Simulation summary

Compound & Space group & Case & Method & Remark & E_form [eV atom⁻¹] & expt. \\
\hline
CdAlGaS4 & I-4, #82 & 1/1 superlattice & PBE+D3(BJ) & doubtful: it includes the strain energy of another functional's geometry & -0.91 & - \\
HfZrS2Se2 & Pm, #6 & - & PBE+D3(BJ) & - & -1.52 & - \\
NiWNb2Mo4 & P4/mmm, #123 & 1/1 superlattice & GGA-PBE & - & 0.07 & - \\
wurtzite magnesium selenide & - & - & PET-OMat-S (machine-learned potential) & - & -1.26 & MgSe (phase not stated): formation enthalpy -65.2 kcal/mol, or -1.41 eV/atom (298 K) \\